Within HSE06 on r2SCAN+rVV10 geometries, orthorhombic Pca2_1 Hf0.5Zr0.5O2 with Al and Ga on 6.25% and 6.25% of the cation sites and compensating V_O on 3.12% of the O sites (0 GPa, one Hf14Zr14Al2Ga2O62 quasirandom supercell, spatially uniform +P to −P switching, tetragonal pathway) (remark: not checked against measurements; the polar phase is strongly distorted; the tetragonal structure is distorted; the reversed state isn't stable) is found to have an Eb to reach the tetragonal phase of 13.6 meV per formula unit.
A Zn atom (bonded to 5 O; 3.31 Å from the defect) at an O vacancy (charge +2; the missing O was bonded to 1 In, 1 Ga and 1 Zn; nearest metals Zn at 2.0 Å, Ga at 2.3 Å, In at 2.5 Å, Ga at 3.1 Å and Ga at 3.3 Å) in InGaZnO4 (amorphous) was studied in DFT-r2SCAN (remark: not checked against measurements; a learned potential made the glass; without the cell's charged background, about 0.2 eV higher per unit of positive charge; with the core hole its sign may differ), where its ΔEB(Zn 1s, initial state) with respect to the pristine-film Zn average equals 0.17 eV and its initial-state chemical shift of the Zn 1s XPS binding energy from the same atom's defect-free value equals 0.13 eV.